DFT results

crystal  system  theory  remark  minimum Ta–Ni separation [Å]  minimum Ta–Al separation [Å]  q_Bader(Ta solute) [e]  expansion normal to the boundary relative to the clean boundary [Å]
substitutional Ta on the Ni site of the Σ9(221)[1-10] symmetric tilt grain boundary in CsCl-type NiAl  4.06 solute atoms per nm²  r2SCAN  a lower structure may exist  2.53  2.65  -0.41  0.31